the Cu-Au-Sn compound CuAuSn (I4/mmm) (+2% biaxial strain in the (001) plane) was studied in HSE12s, where its D(E) averaged from about 0.2 eV below to about 0.2 eV above EF equals 0.261 states/eV per atom and its mean in-plane stress σ∥ (positive = tensile) equals 2.787 GPa.
Within DFT-PBEsol, the Ni-Ag-Al compound Ni₈AgAl₃ (P6̄m2) is found to have a calculated electronic band gap of 0.00 eV.
strontium copper manganese germanide (SrCuMnGe₂) (I4̄m2) was studied in MACE-MPA-0 (machine-learned potential), where its V/N equals 19.6 Å³/atom.
Within r²SCAN+rVV10, ordered Sn₀.₂₅Ge₀.₇₅S (Pmmm) (at 1 GPa) is found to have a D(E) averaged from about 0.2 eV below to about 0.2 eV above EF of 0.025 states/eV per atom.
Within r²SCAN+D3(BJ), C₅H₅NTe₃ (P1̄) (at 1.5 GPa) is found to have a calculated direct band gap of 0.564 eV.
Within DFT-PBEsol, LaAuSeSO8 (P3m1) is found to have a CBM effective mass of 0.57 mₑ.
Within r²SCAN+D3(BJ), tetragonal calcium titanate (I4/mcm) (+0.75% uniaxial strain along [110]) (remark: doubtful) is found to have a CBM effective mass of 0.83 mₑ.
Within DFT-r2SCAN, calcium hydride fluoride (P4/nmm) is found to have an onset energy of strong light absorption (abs. coeff. 10/μm) of 4.693 eV, an optical reflectivity at a wavelength of 589 nm of 6.954 %, a refractive index at 589 nm of 1.716, an imaginary part of the refractive index at 589 nm of 0.000, a refractive index at 193 nm of 1.849 and an imaginary part of the refractive index at 193 nm of 0.719.
Within r²SCAN+D3(BJ)-ATM, the Sr-Cd-Zn-Ag compound SrCd₆ZnAg₃ (Amm2) (at 6 GPa) is found to have a D(E) averaged from about 0.4 eV below to about 0.4 eV above EF of 0.360 states/eV per atom.
Sn4TiS4Se6 (P3m1) was studied in r²SCAN+D3(BJ), where its calculated electronic band gap equals 0.59 eV.
the Ni-Al compound NiAl₂ (C2/m) (-1.5% biaxial strain in the (100) plane) was studied in DFT (LDA), where its D(E) averaged from about 0.2 eV below to about 0.2 eV above EF equals 0.431 states/eV per atom, its energy relative to the unstrained structure equals 4.333 meV atom⁻¹ and its mean in-plane stress σ∥ (positive = tensile) equals -3.464 GPa.
Within DFT-r2SCAN, MgAuZn2Ge (I4mm) is found to have a formation enthalpy of -0.18 eV per atom.